First-principles data

crystal & symmetry & case & functional & remark & result \\
\hline
amorphous Mo36Si24N40 & - & melt-quenched, atoms at rest & LDA + Kubo-Greenwood on PBEsol geometries & the same calculation in r2SCAN missed its lab check on glasses; the true value may be far higher, owing to localization; glasses richer in Si come out far too low; quenched so fast that a real film may be bonded otherwise; a learned potential made the glass & zero-temperature resistivity 369 μΩ-cm \\
bare β-Si3N4(10-10) & - & Si atom (in Cl2Si; bonded to 2 Cl, and to 2 N of the surface) of reacted SiCl4 (split into Cl2Si (on N) and 2 × Cl (on Si)), coverage 0.76 per nm² & PBEsol ΔSCF on r2SCAN+rVV10 geometries & its lab check passed, but had no case like this; other products may be lower & Si 2p3/2 core ionization energy (relative to the vacuum level of the surface with no adsorbate, calibrated using one experimental peak) 108.33 eV; XPS chemical shift of Si 2p3/2 from the substrate component 1.05 eV \\
hydroxylated monoclinic ZrO2(-111), with 4.5 bridging OH per nm² & - & surface O atom (bonded to 2 H and Zr; donating an H bond to I; 1.0 Å above the adsorbate-free surface's top heavy atom) beside reacted HI (split into I (on Zr) and H (on O)), coverage 0.75 per nm² & r2SCAN ΔSCF on r2SCAN+rVV10 geometries & its lab check passed, but had no case like this; other products may be lower & O 1s core ionization energy (relative to the vacuum level of the surface with no adsorbate, calibrated using one experimental peak) 538.30 eV; XPS chemical shift of O 1s from the substrate component 3.64 eV; initial-state contribution to the O 1s core-level shift relative to the substrate peak 1.78 eV; core-hole screening contribution to the O 1s BE shift relative to the substrate signal 1.86 eV \\
gas-phase abstraction Si(CH3)3(N(CH3)2) + Cl → Si(CH2)(CH3)2(N(CH3)2) + HCl & - & - & ωB97M-V//ωB97X-D3(BJ) & this method missed its lab check on activation energies; the saddle lies below the separated products & enthalpic barrier at 298 K from infinitely separated reactants along the doublet reaction path -19.6 kJ mol⁻¹ \\
HCOOH* → HCO* + OH* on rhodium(111) with a preadsorbed acac layer of 1.9 acac per nm² & - & 1.57 nm² cell, acac: acetylacetonate & harmonic transition-state theory on optB88-vdW//rev-vdW-DF2 & the same calculation in rev-vdW-DF2 missed its lab check on clean surfaces' barriers; any barrier to entering the layer is left out & log10 of the reactive uptake coefficient at 300 °C, excluding site blocking by the layer -0.4 \\
hafnon (hafnium orthosilicate) & - & P dopant on a Si site neighboring a P dopant on a Si site, charge 0, C1 symmetry, atom: the defect's P with the longer distance to its nearest O, with 3 O and 1 Si as neighbours & r²SCAN & the structure may be metastable in r2SCAN & on-site force constant along the stiffest axis (all other atoms fixed) 59.8 eV/Å²; second-largest eigenvalue of the single-atom Hessian (all other atoms frozen) 39.0 eV/Å²; minimum principal value of the onsite force-constant tensor Φ$_{ii}$ (all other atoms clamped) 36.3 eV/Å² \\
amorphous Ru$_{46}$W$_{28}$N$_{26}$ with one added Nb atom & - & relaxed from the largest voids, mean over sites & PBEsol on r2SCAN geometries & not checked against measurements; a learned potential made the glass; the glass settled further at some sites; an estimate, as the glass settled further at some sites & insertion energy relative to bulk Nb -0.87 eV \\
an O dangling bond (backed by one Si) with added H near the interface of SiO2 on Si(001) under 1.5% biaxial tension & - & 5.4 Å into the amorphous SiO2 from interface 1 & HISS & one site in one model; a lower structure may be missing; the same calculation in HSE06 missed its lab check & H binding energy at fixed charge state q = 0 (free-atom reference, positive = bound) 5.41 eV; energy gained on binding a free hydrogen atom when the Fermi level lies at the valence band maximum of silicon 5.41 eV; hydrogen binding energy referenced to the free atom for a Fermi level in the middle of the silicon band gap (positive when bound) 4.93 eV; binding energy relative to an isolated H atom with the Fermi level at the Si conduction band minimum (positive = bound) 4.35 eV \\
silicon (110) terminated by hydrogen on each top silicon atom, then given 6.4 more hydrogen atoms per nm² & - & recoil ejection of SiH3 from the surface, kick along the outward normal to the group SiH3 as a whole, which has 1 Si-Si bond to the surface and whose Si lies 1.36 Å below the highest atom, 1.25 nm² cell at 0 K & r2SCAN+rVV10 on r2SCAN geometries & the same calculation in r2SCAN missed its lab check on differences between elements' cohesive energies & frozen-fragment dissociation energy for loss of neutral SiH$_{3}$ 3.21 eV \\
aqueous-phase Zn(OH)(H$_{2}$O)$_{2}$-TeH & - & before any attack on the bond shown by the dash & ωB97M-V/SMD//B3LYP-D4 & - & Wiberg bond order (WBO) of the zinc–tellurium bond to the leaving group 0.44; IAO charge on the central Zn atom 1.42 e; leaving Te atom charge (IAO) -0.66 e; HOMO energy -8.039 eV; energy of the lowest unoccupied molecular orbital (which may be diffuse) 0.614 eV \\
amorphous In-Zn-O with In:Zn = 1:1 & - & In atom (neighbours O at 2.11, 2.12, 2.15 and 2.15 Å; H at 1.88 Å; nearest metal In at 3.19 Å; 1.88 Å from the defect) at interstitial H (charge -1; as H on metal; nearest metals In at 1.9 Å, In at 2.0 Å, In at 2.6 Å, In at 3.2 Å and In at 3.5 Å) & LAK ΔSCF on r2SCAN geometries & not checked against measurements; a learned potential made the glass; usually not the lowest form at this charge; without the cell's charged background, about 0.2 eV higher per unit of positive charge & In 3d chemical shift in binding energy, referenced to the average of all In sites in the defect-free film -0.10 eV \\
1L WSe$_{2}$ covered by amorphous HfO$_{2}$ & - & O atom (bonded to 4 Hf at 2.10 to 2.40 Å; 2.5 Å from the defect's centre; 3.1 Å into the amorphous HfO2 from the interface) at an O vacancy (charge 0; 4.2 Å into the amorphous HfO2 from the interface) in a stack & HSE06 ΔSCF on HSE06+D3(BJ) geometries & atoms' shifts narrowly missed their lab check; one small model of the interface & oxygen 1s binding energy minus its average over the interior of the amorphous HfO$_{2}$ lacking the defect -0.41 eV \\
reaction Ru(PhEt)(chd)(g) + 1/2 O2(g) → Ru(s) + PhEt(g) + C6H6(g) + H2O(g) & - & PhEt: ethylbenzene, chd: 1,3-cyclohexadiene & RPBE//rev-vdW-DF2 & this method missed its lab check, putting depositions too far uphill & electronic energy change of the reaction, ΔE -3.75 eV; reaction free energy at 200 °C with each gas at 1 bar -4.99 eV; reaction free energy at 300 °C with each gas at 1 bar -5.24 eV; reaction free energy at 400 °C with each gas at 1 bar -5.49 eV \\
8-formula-unit SrTiO$_{3}$ perovskite supercell with 4 Ba substituted for Sr & - & one quasi-random cell, (110) film at -2% biaxial strain, space group Ama2, pseudocubic axes a ≤ b, single domain at 0 K and fixed strain & r2SCAN+rVV10 with PBEsol's Born charges and ε∞ & this method missed its lab check; for one orientation of the dopants; the cell is polar, so this may be a frozen ferroelectric's response; omits the quantum motion that keeps real SrTiO3 non-polar & static relative permittivity ε$_{r}$ (lowest principal value) 72.8; middle eigenvalue of the static dielectric tensor 84.4; largest principal zero-frequency dielectric constant 128 \\
amorphous In-Ga-Zn oxide (In:Ga:Zn = 3:1:1) & - & O atom (bonded to 2 Ga and 1 Zn; 2.88 Å from the defect) at an O vacancy holding one H (charge -1; as H on metal; the missing O was bonded to 2 In and 2 Zn; nearest metals Zn at 1.7 Å, Zn at 1.9 Å, In at 2.4 Å, Zn at 2.5 Å and Ga at 3.2 Å) & r²SCAN & such values missed their lab check; a learned potential made the glass; it may ionize in a larger cell; metals trap two of the electrons, and in HSE06 such forms are almost never as stable as charge +1; includes a lasting rearrangement of the glass & oxygen-17 quadrupolar coupling C_Q 4.43 MHz; EFG asymmetry parameter η 0.67 \\
TaN(001)/a-Al$_{2}$O$_{3}$/TaN(001) stack with 4.8 extra O atoms per nm² & - & N atom (bonded to 5 Ta at 2.10 to 2.20 Å; 3.0 Å from the defect's centre; in the electrode's outer plane) at C on O's site (2.1 Å into the amorphous Al2O3 from the electrode's outer plane) in a stack & r2SCAN ΔSCF & atoms' shifts narrowly missed their lab check; one small model of the interface; the stack has a lower, rebuilt form & ΔBE (N 1s, same atom, with defect minus without) -0.45 eV \\
cubic Y2O3 & Ia-3 & Ca on Y's site next to a vacancy of O, charge 0, spin 1/2, on the Y site with 6 O at a mean 2.28 Å, about C1 symmetry, nucleus: Y with 5 O at 2.17 to 2.31 Å, 3.71 Å from the atom with the most spin & HSE06 & the isotropic part lacks core polarization & ⁸⁹Y hyperfine A-tensor eigenvalue of smallest magnitude -22.9 MHz; ⁸⁹Y hyperfine A-tensor eigenvalue of second-largest magnitude -23.1 MHz; largest-magnitude principal value of the ⁸⁹Y hyperfine tensor -35.4 MHz \\
monoclinic HfO2 & P21/c & Ba on Hf's site next to S on O's site, charge 0, on the O site with 3 Hf at 2.04 to 2.14 Å & r²SCAN & such values missed their lab check, which had only other elements & Hf 4f XPS binding energy shift from the pristine host (initial-state approximation, one atom 2.7 Å away from the defect center) 0.31 eV; Hf 4f XPS binding energy shift from the pristine host (initial-state approximation, one atom 2.9 Å away from the defect center) 0.31 eV; Hf 4f XPS binding energy shift from the pristine host (initial-state approximation, one atom 3.2 Å away from the defect center) -0.12 eV \\
bare Al(111) & - & ordered monolayer of the thiol C8H18S (R-SH → RS* + ½ H2, R = octyl), 4.84 molecules per nm², 1 per cell & rev-vdW-DF2 & not checked against measurements; a thicker slab binds a little more weakly & ΔE$_{rxn}$ per molecule (vs uncoated surface + gas, negative if favourable) -1.75 eV; area-normalized reaction energy with respect to the uncoated substrate and the vapor (negative values favorable) -8.4 eV/nm² \\
aqueous conversion of [Ce(C2O4)(H2O)7]⁺ (capped square antiprismatic, doublet, ligand bound by 2 carboxyl O) to [Ce(C2O4)(H2O)6]⁺ (dodecahedral, doublet, ligand bound by 2 carboxyl O) & - & balanced by liquid water; ligand, in any protonation state: oxalate & r2SCAN-D4/SMD//B3LYP-D4 with no outer waters & not checked against measurements; Ce's f orbital was held fixed, which can move it by several kJ/mol & ΔG°(25 °C) 3.6 kJ mol⁻¹ \\
w-aluminum nitride & - & Ce dopant on an Al site, neutral, 1 unpaired electron, 1e20 defects/cm³, 300 K, relaxation-time approximation & r2SCAN + T-matrix and Boltzmann transport & this method missed its lab check; leaves out scattering by the defect's spin or reorientation & phonon frequency at 50% cumulative lattice thermal conductivity 6.7 THz; phonon mean free path ℓ at which the normalised accumulated κ is 50% 48 nm \\
CH$_{3}$CH$_{2}$I on Mo(110) with preadsorbed ethylbenzene (1.7 molecules/nm²) & - & 1.75 nm² cell, PhEt: ethylbenzene & rev-vdW-DF2 & the search may have missed a lower arrangement of the layer & shortest I–Mo bond length between adsorbate and surface 2.80 angstrom; C-H bond length of the adsorbed species 1.10 angstrom; C–C bond distance in the adsorbate 1.50 angstrom; C-I bond length of the adsorbed species 2.34 angstrom \\
anatase TiO2 with 1 Lu for Ti and 1 F for O in 16 formula units & - & lowest arrangement found, stress-free, space group Pm & DD-PBE0 on r2SCAN+rVV10 geometries & not checked against measurements; 4f levels left out & computed band gap 3.62 eV \\
HCl-mediated Ge–Se bond scission in the GeSe model cluster GeH$_{2}$(OH)-SeGeH$_{3}$ in water & - & 3 further explicit waters, etchant at 1 mol/L, its parts already together, associative path & ωB97M-V/SMD//B3LYP-D4 & this method missed its lab check; no saddle was found, so a constrained structure stands in for it & free energy of the Ge–Cl bond-forming transition state TS1 relative to the isolated reactants at 25 °C 47.0 kJ mol⁻¹ \\